CuBi3Ge6O18 (No. 1) by r2SCAN -> volume 14.8 Å^3/atom
Ca-Ce-Pt compound Ca3CePt4 (No. 139) by r2SCAN -> formation enthalpy -1.01 eV per atom
Fe7Co4Ga (Cmmm) by r2SCAN -> volume 11.6 Å^3/atom
barium yttrium nickel oxide BaY2NiO5 (No. 71), (013) surface plane by HSE06, as a correction to r2SCAN+U+rVV10 (remark: from the mean of two faces 0.6 eV apart; about 1.0 eV more on a face of like energy) -> HSE06 ionization potential 5.09 eV, EA (HSE06, most stable surface) 1.48 eV
Ag3V4O12 (P2/c) by r2SCAN -> density 4.34 g/cm3, energy relative to the most stable decomposition products 29 meV/atom, crystal binding energy relative to isolated atoms 5.13 eV per atom
Ti3SnC2 MAX phase (P63/mmc) by r2SCAN+rVV10 -> formation enthalpy -0.93 eV per atom
PbGaO4B (No. 62) by r2SCAN -> magnetic moment 0.00 μ_B/atom
AgGaTe2 (I-42d) by the study of doping limits (r2SCAN+rVV10, against HSE06's band edges) -> EC − EF at the n-type doping limit 0.525 eV, p-type Fermi-level pinning energy above the valence-band maximum -0.29 eV
Cr4Sn3GeP8O32 (No. 8) by r2SCAN+U -> formation enthalpy -2.24 eV per atom
CrMn6SnN2 (P4/mmm) by r2SCAN -> largest atom-resolved magnetic moment 4.02 μ_B, saturation magnetization 0.40 T, unsigned degree of spin polarisation at EF 7 %
Ca2Pd4As3 (I-4m2), (114) surface by PBEsol -> surface formation energy 0.87 J/m²
hafnium niobium carbide HfNb3C4 (No. 221) by r2SCAN -> magnetic moment 0.00 μ_B/atom